We ran PET-OMat-S (machine-learned potential) on ZrNi2As2 in No. 164 and found that its E_f is -0.62 eV atom⁻¹.

When LaInGa in No. 156 is calculated with DFT (r2SCAN), the E_f is -0.72 eV atom⁻¹.

We ran optB88-vdW on CaCdC2N4 in R-3m (1 + 1 superlattice) (remark: doubtful: it includes the strain energy of another functional's geometry) and found that its E_f is -0.60 eV atom⁻¹.

We ran SevenNet-0 (machine-learned potential) on CdPtNiPb in No. 216 and found that its E_f is -0.01 eV atom⁻¹.